r²SCAN predicts that an O atom (bonded to 1 In and 2 Ga; 3.05 Å from the defect) at an O vacancy (charge +2; the missing O was bonded to 2 In and 1 Ga; nearest metals Ga at 2.1 Å, In at 2.4 Å, In at 2.7 Å, Ga at 3.0 Å and Ga at 3.4 Å) in In-Ga-O in the amorphous phase (In:Ga at. ratio 1:2) (remark: not checked against measurements; a learned potential made the glass; without the cell's charged background, about 0.2 eV higher per unit of positive charge; with the core hole its sign may differ) has an O 1s binding energy shift in the initial-state approximation, relative to the O mean in the pristine film of 1.15 eV and a change in the atom's initial-state O 1s binding energy on introducing the defect of 0.66 eV.

HSE06-D3(BJ)//r2SCAN+rVV10 gives the reaction Mo(cht)(CO)3 → Mo(cht)(CO)2* + CO (Mo(cht)(CO)3 = tricarbonyl(cycloheptatriene)molybdenum) at a full inhibitor layer of (dimethylamino)trimethylsilane (bound by SiMe3(NMe2) + H* → SiC3H9* + C2H7N; 2.8 per nm²) on amorphous SiO2 with 4.1 OH per nm² (1.45 nm² cell) (remark: not checked against measurements; one patch of a glass that a learned potential made; the slab has a lower form) an E(separated products) − E(separated reactants) of 1.66 eV.

LDA gives Lu- and Ta-codoped o-HfO2 (Pca2₁), Lu at 12.5% and Ta at 12.5% of the cation sublattice (σ = 0, one Hf24Lu4Ta4O64 SQS supercell, coherent polarization reversal with polar/spacer layer exchange) (remark: not checked against measurements; another path to the same state is lower) a ferroelectric switching energy barrier of 117.2 meV per formula unit.

optB88-vdW//rev-vdW-DF2 predicts that the Langmuir–Hinshelwood reaction of Ta(NH2)Br2* with H* yielding Ta(NH2)Br* and HBr* on N-terminated epsilon-TaN(10-11) (remark: this method puts whole depositions too far uphill) has a surface reaction energy ΔE, each adsorbate in its own cell of 2.21 eV.

r2SCAN+rVV10 gives a tetragonal P4mm BaTiO3(001) slab between two TiC(001) contacts held at the same potential (17 cation planes thick, ending in BaO, rock-salt TiC strained to fit the film, abrupt single-domain model, at the interface that the polarization points toward) (remark: not checked against measurements; the electrode is strained by up to 8.2%) a number of contacts per unit area between film Ba and electrode Ti atoms of 31.8 per nm², a shortest Ba(film)–Ti(electrode) distance of 3.12 Å, a mean interfacial bond length between film Ba and electrode Ti of 3.87 Å, a number of contacts per unit area between film Ba and electrode C atoms of 25.4 per nm², a shortest Ba(film)–C(electrode) distance of 3.43 Å and a mean interfacial bond length between film Ba and electrode C of 3.43 Å.

HSE06 (partly with r2SCAN force constants) + T-matrix and Boltzmann transport gives a zirconium-on-carbon substitution in 4H-SiC [P63mc, No. 186] (4H structure, Zr displaced from the quasi-cubic C site on relaxation, defect charge +1, 1 unpaired spin, no electron-phonon scattering, defect density 1e20 cm^-3, orientationally averaged) (remark: the same calculation in r2SCAN missed its lab check on dopants that give free carriers; the defect's scattering is probably a little low; leaves out scattering by the defect's spin or reorientation; from a small supercell, whose images affect the defect strongly) a lattice thermal conductivity (T = 300 K, boundary mean free path Λb = 20 nm) of 20.1 W m-1 K-1, a lattice thermal conductivity (T = 300 K, boundary mean free path Λb = 100 nm) of 35.6 W m-1 K-1 and a lattice thermal conductivity (T = 300 K, boundary mean free path Λb = 1000 nm) of 57.9 W m-1 K-1.

PBEsol ΔSCF on r2SCAN+rVV10 geometries gives a C atom (bonded to O and Mo, and to 2 Co of the surface) of intact adsorbed Mo(CO)6 on uncovered (0001) face of cobalt (areal coverage of 1.19 per square nanometer) (remark: not checked against measurements; at best metastable, as a reacted form is lower) a chemical shift ΔEb of the C 1s photoelectron line after adding the work function of the surface without adsorbates, taking C attached to O and Mo in gas-phase Mo hexacarbonyl as zero of -2.51 eV.

rev-vdW-DF2//r2SCAN+rVV10 predicts that MoCl5 adsorbed on a full inhibitor layer of butanoic acid (bound by nPrCOOH + NH2* → C4H7O2* + NH3; 4.3 per nm²) on a-Si3N4 surface bearing 4.3 NH2 groups and 4.3 NH groups per nm² (1.16 nm² of surface per supercell) (remark: not checked against measurements; its electronic state is in doubt; one patch of a glass that a learned potential made; the slab has a lower form) has an energy of molecular adsorption, with negative values meaning bound of -0.60 eV.

r2SCAN+rVV10//rev-vdW-DF2 predicts that the reaction CH3Cl(a) → CH3(a) + Cl(a) on PtSi(011), Si termination, b < a < c axis convention (remark: not checked against measurements) has a surface reaction energy ΔE, each adsorbate in its own cell of -2.98 eV.

rev-vdW-DF2 with HSE06 band edges predicts that a tungsten-on-aluminum substitution in CuAu-I GaAlAs2 (atomically ordered alloy, each species in equilibrium with its pure elemental phase) (remark: not checked against measurements) has an E_form (EF at midgap) of 3.95 eV and a most stable charge state with the Fermi level at midgap of 1 e.

HSE06 on r2SCAN geometries predicts that a Zn atom (bonded to 5 O; 3.50 Å from the defect) at an O vacancy holding one H (charge +1; as H on metal; the missing O was bonded to 3 In; nearest metals In at 2.1 Å, In at 2.3 Å, In at 2.5 Å, In at 3.1 Å and In at 3.2 Å) in In-Zn-O in the amorphous phase (In:Zn at. ratio 5:1) (remark: such values missed their lab check; a learned potential made the glass) has a C_Q(⁶⁷Zn) of 32.4 MHz.

LAK on r2SCAN geometries gives a Zn atom (bonded to 4 O; 3.09 Å from the defect) at an O vacancy holding one H (charge -1; as H on metal; the missing O was bonded to 2 Ga and 1 Zn; nearest metals Ga at 1.8 Å, Zn at 2.0 Å, Ga at 2.8 Å, Zn at 3.1 Å and Zn at 3.6 Å) in amorphous InGaZnO4 of low density (5.24 g/cm³) (remark: such values missed their lab check; a learned potential made the glass; it may ionize in a larger cell; metals trap two of the electrons, and in HSE06 such forms are almost never as stable as charge +1) a C_Q(⁶⁷Zn) of 38.3 MHz.

RPBE on rescaled r2SCAN geometries gives a substrate-free layer, 0.68 nm thick, parallel to the (110) plane of WSi2 [I4/mmm, No. 139] (d = 3 ML, current parallel to [1-1-1], T = 300 K) (remark: not checked against measurements) a ballistic conductance per unit width of 7.31 G₀/nm, a G_ballistic/A of 0.823 ×10¹⁵ S/m², an area-normalized ballistic conductance relative to bulk of 5.16 and a bulk-normalized conductivity (CRTA, same τ as bulk) of 2.59.

LAK on r2SCAN geometries gives a Zn atom (bonded to 4 O; 2.89 Å from the defect) at an O vacancy holding two H (charge 0; as two H on metals; the missing O was bonded to 1 In, 1 Ga and 1 Zn; nearest metals Ga at 2.2 Å, Zn at 2.2 Å, In at 2.3 Å, Zn at 3.3 Å and Zn at 3.5 Å) in In-Ga-Zn oxide (amorphous, 1:3:6 metal atomic ratio) (remark: such values missed their lab check; a learned potential made the glass) a C_Q(⁶⁷Zn) of -14.2 MHz.

GGA-PBEsol predicts that Sc-doped wurtzite GaN with Sc on 25% of cation sites, filling adjacent (0001) planes one after another (unstressed, Ga36Sc12N48 simulation cell, polarization switching of 48 f.u. along the lowest unconstrained path identified) (remark: not checked against measurements) has a ferroelectric switching energy barrier of 79.3 meV per formula unit.

r2SCAN + T-matrix predicts that V_As in zinc-blende AlAs [F-43m, No. 216] (charge state +1) (remark: not checked against measurements; the defect's scattering is probably a little low; a weak resonance can come from the cell's size; a lower structure may have been missed; this charge state may not be the stable one; rough, as an atom is too loosely held to be harmonic) has a phonon frequency at the scattering resonance of 1.4 THz.